Formula & Symmetry & Case & Functional & Result & lab value \\
\hline
K2PbO2 & P-1 & - & HSE06 & computed bandgap 2.73 eV & - \\
orthorhombic BiScO$_{4}$ (bismuth scandium oxide) & No. 65 & start: r²SCAN & GW (G0W0 from r2SCAN) & computed bandgap 1.92 eV & - \\
KAc2SbTe5 & Pmm2 & - & r2SCAN+rVV10 & mean atomic volume 35.3 Å^3/atom & - \\
NaIrS2 & P-3m1 & - & r2SCAN & ε$_{∞}$ 8.51 & - \\
orthorhombic Ag$_{2}$SrSnS$_{4}$ (silver strontium tin sulfide) & No. 23 & - & HSE06 & computed bandgap 1.11 eV & - \\
hexagonal Ba$_{2}$C$_{6}$IrSi & No. 187 & - & r2SCAN & formation enthalpy -0.32 eV per atom & - \\
orthorhombic Ca$_{2}$Pt$_{3}$Si$_{5}$ (calcium platinum silicide) & No. 72 & - & r2SCAN & formation enthalpy -0.88 eV per atom & - \\
tetragonal intermetallic VPt$_{8}$ & No. 139 & - & r2SCAN & flat-surface solar absorptance 24 %; Q$_{LSP}$ (−ε′/ε″) at 633 nm 0.85; reflectance (633 nm) 78 %; visible light transmittance of a film 10 nm thick 12 % & - \\
tetragonal intermetallic NaPd$_{2}$In & No. 139 & - & r2SCAN & magnetic moment 0.00 μ_B/atom & - \\
hexagonal C$_{6}$IrSiSr$_{2}$ & No. 187 & - & r2SCAN & mean atomic volume 14.8 Å^3/atom & - \\
LiRh3 & Imm2 & - & phonons alone in PBEsol, at 300 K & electron mean free path at 300 K 6.3 nm & - \\
monoclinic Nd$_{2}$Ti$_{2}$O$_{7}$ (neodymium dititanate) & No. 4 & - & PBEsol & ε$_{∞}$ 5.60; frequency of the lowest-lying optic mode at the zone centre 61 cm-1; highest Γ-point phonon frequency including LO–TO splitting 830 cm-1; mean polar phonon frequency 144 cm-1 & - \\
orthorhombic B$_{2}$Na$_{3}$O$_{6}$Tb & No. 19 & - & r2SCAN, Reuss's bound at 300 K & B$_{R}$ (300 K, r2SCAN) 59.9 GPa & - \\
trigonal BaRhIrP$_{2}$ (barium rhodium iridium phosphide) & No. 152 & - & HSE06 with spin-orbit coupling & conduction-band-edge spin splitting calculated with HSE06 86 meV; bandgap calculated using HSE06 with SOC 0.23 eV; HSE06 spin splitting at the valence band maximum 45 meV; E$_{g}$^dir − E$_{g}$ (HSE06+SOC) 0.11 eV; valence-band-edge valley splitting calculated with HSE06 45 meV & - \\
orthorhombic KPt$_{2}$B$_{2}$ (potassium platinum boride) & No. 63 & - & r2SCAN & lowest plasma energy E$_{p}$ over electric-field directions 1.08 eV; flat-surface solar absorptance 69 %; Q$_{LSP}$ (−ε′/ε″) at 633 nm 0.00; reflectance (633 nm) 15 %; visible light transmittance of a film 10 nm thick 84 % & - \\
orthorhombic BaMgSi (barium magnesium silicide) & No. 62 & - & HSE06 & computed min. direct gap 0.41 eV; theoretical density 3.79 g/cm³; energy above the lowest-energy combination of other phases 48 meV/atom & BaMgSi (anti-PbFCl type, P4/nmm): density = 3.81 g/cm³ (directly measured density) \\